Relaxed structures from a DFT study of Cl on O's site next to Ge on Al's site in Al2O3 (R-3c)

They can include metastable forms, forms that only their symmetry keeps from distorting, and reference structures, such as a clean host or a free molecule. Many lattices were held, and may come from another functional. Learned potentials proposed many of the starting structures, and made any amorphous part.

A supercell with the defect (75 Al, 1 Cl, 1 Ge and 113 O atoms, charge -1, net moment 1 μB), relaxed in HSE06:
190
Lattice="4.7596 10.9917 -4.3321 7.1393 -9.6178 -4.3321 -11.8989 -1.374 -4.3321" pbc="T T T"
Al -0.004 -0.009 -11.088
Al 0.01 -2.764 -10.594
Al 2.385 1.37 -10.6
Al -2.398 1.374 -10.451
O -3.118 -5.393 -9.753
O -0.923 -4.139 -9.764
O -3.116 -2.882 -9.753
O -0.704 -1.283 -9.788
O -3.348 -0.089 -9.769
O 1.49 -0.021 -9.754
O -0.641 1.267 -9.791
O -3.162 2.949 -9.779
O 1.682 2.889 -9.782
O -0.901 4.171 -9.842
O 1.658 -2.87 -9.744
O 4.036 -1.262 -9.747
O 6.203 0.006 -9.729
O 4.024 1.262 -9.748
O -3.096 5.433 -9.749
Al 0.037 2.809 -9.011
Al -4.771 -5.499 -8.921
Al 0.003 -5.501 -8.915
Al -2.345 -1.445 -8.89
Al 2.401 -1.398 -8.906
Al 7.142 -1.363 -8.902
Al 4.765 2.738 -8.904
Al -4.847 2.754 -8.894
Al -2.366 6.913 -8.906
Al -4.845 -0.053 -8.453
Al 0.074 -0.023 -8.451
Al -2.372 4.217 -8.461
Al 2.462 4.172 -8.454
Al -4.764 -8.243 -8.422
Al -2.385 -4.162 -8.426
Al 2.381 -4.136 -8.413
Al 4.761 -0.007 -8.423
Al 9.518 0.001 -8.407
Al -4.758 8.241 -8.409
O -1.194 3.109 -7.675
O -3.827 -9.621 -7.589
O -6.405 -8.357 -7.566
O -1.652 -8.359 -7.587
O -4.02 -6.75 -7.607
O 0.726 -6.755 -7.574
O -6.217 -5.483 -7.61
O -1.45 -5.519 -7.595
O -4.042 -4.228 -7.595
O 0.726 -4.236 -7.578
O 5.498 -4.239 -7.586
O -1.663 -2.743 -7.578
O -6.415 -2.639 -7.582
O 3.127 -2.646 -7.584
O 7.861 -2.635 -7.58
O -3.84 -1.357 -7.571
O 0.965 -1.396 -7.58
O 5.677 -1.381 -7.582
O 10.44 -1.38 -7.58
O -1.486 -0.404 -7.601
O -6.48 -0.137 -7.593
O 3.12 -0.119 -7.578
O 7.853 -0.12 -7.584
Ge -2.428 1.415 -7.626
O -4.433 1.473 -7.605
O 0.792 1.537 -7.645
O 5.48 1.476 -7.592
O 10.239 1.481 -7.559
O -6.317 2.825 -7.575
O 3.32 2.754 -7.597
O 8.059 2.754 -7.552
O -4.008 3.994 -7.571
O 5.486 4.017 -7.579
O 0.888 4.177 -7.601
O -6.405 5.622 -7.579
O 3.147 5.648 -7.591
O -1.639 5.687 -7.598
O -3.84 6.873 -7.571
O 0.939 6.913 -7.588
O -6.403 8.131 -7.588
O -1.657 8.16 -7.587
O -4.031 9.727 -7.578
O 3.288 -5.458 -7.506
Al -7.127 -6.86 -6.767
Al -2.376 -6.869 -6.761
Al 7.128 1.375 -6.751
Al 0.009 5.593 -6.75
Al 2.365 -6.854 -6.707
Al -0.024 -2.75 -6.747
Al 4.769 -2.763 -6.742
Al -4.753 -2.73 -6.737
Al 9.511 -2.744 -6.737
Al -7.134 1.399 -6.747
Al 2.397 1.368 -6.75
Al -4.752 5.473 -6.726
Al 4.771 5.498 -6.728
Al -2.385 9.624 -6.734
Al 0.173 3.01 -6.428
Al -4.742 -5.459 -6.292
Al 0.006 -5.494 -6.268
Al -7.155 -1.362 -6.266
Al 2.389 -1.4 -6.265
Al 7.133 -1.375 -6.261
Al -9.53 2.741 -6.26
Al 4.744 2.755 -6.272
Al -2.387 6.879 -6.261
Al 2.399 6.892 -6.258
Al 7.151 6.87 -6.255
Al 2.372 -9.617 -6.226
Al 4.751 -5.511 -6.249
Al -2.392 -1.298 -6.199
Al -4.713 2.711 -6.206
O -3.081 -5.578 -5.452
Cl -0.849 1.357 -5.505
O 6.373 2.628 -5.467
O 4.028 -9.726 -5.383
O 1.643 -8.132 -5.386
O 6.404 -8.129 -5.384
O -0.902 -6.868 -5.42
O 3.832 -6.873 -5.382
O 1.643 -5.609 -5.399
O 6.406 -5.612 -5.417
O -5.478 -3.991 -5.423
O -0.722 -4.029 -5.406
O 4.042 -4.009 -5.408
O 1.467 -2.765 -5.411
O -8.066 -2.734 -5.411
O -3.305 -2.734 -5.413
O 6.218 -2.749 -5.427
O -10.253 -1.497 -5.397
O -5.517 -1.489 -5.412
O -0.706 -1.536 -5.369
O 4.028 -1.501 -5.417
O -7.889 0.111 -5.421
O 1.684 0.079 -5.392
O 6.367 0.09 -5.418
O -10.45 1.37 -5.418
O -5.724 1.37 -5.386
O 3.826 1.373 -5.423
O -7.889 2.636 -5.409
O 1.69 2.67 -5.443
O -5.491 4.236 -5.41
O -0.696 4.297 -5.426
O 4.021 4.251 -5.432
O -3.292 5.503 -5.409
O 1.472 5.534 -5.405
O 6.205 5.516 -5.415
O -0.726 6.794 -5.426
O 4.036 6.775 -5.407
O 6.424 8.348 -5.4
O 1.658 8.361 -5.402
O 3.838 9.617 -5.386
O -3.17 0.013 -5.235
O -3.221 2.705 -5.223
Al -2.384 -4.099 -4.585
Al 2.393 -4.128 -4.572
Al -9.522 -0.001 -4.576
Al 4.721 -0.018 -4.574
Al -2.373 4.122 -4.559
Al 2.39 4.143 -4.57
Al 4.769 8.253 -4.563
Al 4.752 -8.243 -4.509
Al -4.813 -0.022 -4.546
Al 0.13 -0.186 -4.421
Al 2.38 -6.871 -4.071
Al -0.003 -2.817 -4.089
Al -4.758 -2.724 -4.091
Al 4.76 -2.745 -4.097
Al -7.149 1.378 -4.094
Al -2.557 1.367 -4.085
Al 2.387 1.383 -4.089
Al 0.007 5.502 -4.097
Al 4.726 5.533 -4.084
O 3.112 -5.369 -3.255
O 3.102 2.866 -3.254
O 0.915 4.109 -3.257
O 3.079 5.395 -3.255
O 0.936 -4.134 -3.239
O -1.647 -2.85 -3.237
O 3.116 -2.86 -3.243
O -4.071 -1.281 -3.179
O 0.746 -1.346 -3.192
O -6.246 -0.001 -3.239
O -1.438 -0.007 -3.205
O 3.279 -0.019 -3.249
O 0.767 1.222 -3.201
O -4.1 1.252 -3.169
O -1.664 2.843 -3.227
Al -2.39 -1.363 -2.395
Al 2.394 -1.391 -2.377
Al -0.013 2.732 -2.409
Al -0.021 0.008 -1.858
